Calculated properties

Calculations on HfZr₂Se₃Te₂S (#8) with SevenNet-l3i5 (machine-learned potential) (remark: doubtful: it includes the strain energy of another functional's geometry) yield a mixing energy relative to HfZr₂Se₃Te₃ and HfZr₂Se₃S₃ in the Cm structure of -0.141 meV/atom.
Calculations on HfZr₂Se₃TeS₂ (#8) with r²SCAN+D3(BJ) yield a mixing energy relative to HfZr₂Se₃Te₃ and HfZr₂Se₃S₃ in the Cm structure of 5.232 meV/atom.